Simulation summary

Compound	Space group	System	Theory	Remark	Result
Bi₂MgBa₂	Cmc2₁, No. 36	-	r2SCAN+rVV10 and r2SCAN	-	ν of the strongest IR band 218 1/cm; highest infrared intensity among the vibrational modes 190 km/mol; IR intensity summed over all modes 885 km/mol; wavenumber of the highest-lying longitudinal polar phonon 229 1/cm
Al5C3N	P63/mmc	at 300 K	r2SCAN	-	a-axis phonon thermal conductivity κph 17 W/mK; κL along b 17 W/mK; κph ∥ c 16 W/mK
MgBa₂AsP	Cmc2₁, No. 36	-	r2SCAN	-	refractive index for light polarized along the a axis 2.806; refractive index for light polarized along the b axis 2.729; refractive index for polarisation parallel to the c-axis 2.829
PtZnY₂O₆	P2₁/c, No. 14	holes in the valence band	r2SCAN+SOC	-	Seebeck coefficient S at T = 600 K and doping concentration 1e+18 cm⁻³ 721 uV/K; Seebeck coefficient S at T = 600 K and doping concentration 1e+19 cm⁻³ 522 uV/K; Seebeck coefficient S at T = 600 K and doping concentration 1e+20 cm⁻³ 326 uV/K; Seebeck coefficient S at T = 600 K and doping concentration 1e+21 cm⁻³ 138 uV/K
VCr₂S₄	C2/m, No. 12	-	r2SCAN	-	avg. on-site spring constant k of Cr 181 N/m; avg. on-site spring constant k of V 138 N/m; avg. on-site spring constant k of S 158 N/m
SnSr₄Se₅	I4, No. 79	holes in the valence band	r2SCAN+SOC	-	maximum power factor per unit relaxation time (PF/τ) at 300 K 24 ×10¹⁰ W/(m K² s); maximum power factor per unit relaxation time (PF/τ) at 600 K 32 ×10¹⁰ W/(m K² s); maximum power factor per unit relaxation time (PF/τ) at 900 K 34 ×10¹⁰ W/(m K² s)
CuCaP₂O₇	P2₁/c, No. 14	T = 600 K	r2SCAN	-	third-order anharmonic force in classically sampled thermal configurations as a percent of the harmonic force 20; Γ_4ph as a percentage of Γ_total for heat-carrying phonons 13; Wigner coherence term as a percentage of total κL 41
orthorhombic IrSi	-	-	r2SCAN	-	percentage change in lattice constant a for a volume change of 1% 0.16; axial strain εb (%) at a volume strain of 1% 0.79; % change in c per 1% change in cell volume 0.05
Sc₂CdS₄	Fd-3m, No. 227	-	r2SCAN	-	E_hull 0.0 meV/atom; cohesive energy Ec 4.81 eV atom⁻¹; ρ_calc 3.51 g/cm³
CdHg₂MgSe₄	I-42m, No. 121	-	r2SCAN	-	constant-volume temperature coefficient of the bandgap at 300 K -0.04 meV/K; explicit (electron-phonon) part of the zero-point shift of Eg -46 meV; electron-phonon renormalization of the band gap at 300 K (fixed lattice) -44 meV
BaAg2ZrS4	I222	electrons	r2SCAN+SOC	The undoped crystal's own electrons and holes change the coefficient by 10 μV/K or more up to 10¹⁸ per cm³ at 900 K, and the second set's often at heavier doping and lower temperature too. Those values hang on the gap, and on giving electrons and holes the same relaxation time. r2SCAN usually makes a gap too narrow. HSE06 gives these bands a gap of 1.59 eV	Seebeck coefficient S at T = 600 K and doping concentration 1e+18 cm⁻³ -629 uV/K; Seebeck coefficient S at T = 600 K and doping concentration 1e+19 cm⁻³ -432 uV/K; Seebeck coefficient S at T = 600 K and doping concentration 1e+20 cm⁻³ -242 uV/K; Seebeck coefficient S at T = 600 K and doping concentration 1e+21 cm⁻³ -102 uV/K
Y₃O₃S	R-3, No. 148	-	r2SCAN	-	E_hull 28 meV/atom; cohesive energy Ec 6.81 eV atom⁻¹; ρ_calc 4.75 g/cm³